First-principles data

At the r²SCAN with HSE06 band edges level, Te vacancy in La2Ag2O2TeSe (P4mm) shows a (+2/+1) level relative to the valence band maximum of 0.55 eV, a (+2/+1) level's depth below the conduction band minimum of 1.49 eV, a (+1/0) level relative to the valence band maximum of 0.59 eV and a (+1/0) level's depth below the conduction band minimum of 1.46 eV. At the r²SCAN with HSE06 band edges level, a Se atom occupying a N lattice site in β-Si<sub>3</sub>N<sub>4</sub> (#176) (2c site (1/3, 2/3, 0.25)) (remark: further charges may be stable) shows a (+1/-1) level relative to the valence band maximum of 3.79 eV and a (+1/-1) level's depth below the conduction band minimum of 1.98 eV.